According to rev-vdW-DF2, Al(CH3)Cl2 on Al/Co-terminated CoAl(110) (remark: some starts fell apart, so it may be short-lived) has a r_max(Al–Cl), adsorbate-internal bonds of 2.37 Å.